First-principles data

Crystal, Symmetry, Functional, Magnetic moment [μ_B/atom]
anatase TiO2, "I41/amd, No. 141", HSE06+D3, 0.0